Within r²SCAN+rVV10, the reaction Si-C + H2S → Si-SH + H-C of one molecule with one Si-C bond in amorphous SiOCN with 11% H (modelled as Si40O40N18C10H14) (at one 1.88 Å bond picked as typical, with the attacked Si bonded to 2 O, 1 N and 1 C, and the leaving C to 4 Si at angles of 105°, 111° and 122° to the bond, with the molecule beside it, before it reacts) (remark: the glass is a bond-switching model) is found to have a distance from the attacked Si to the leaving C of 1.88 Å, a distance from the attacked Si to the molecule's S of 5.98 Å, a distance from the molecule's S to the transferred H of 1.34 Å and a distance from the leaving C to the transferred H of 4.77 Å.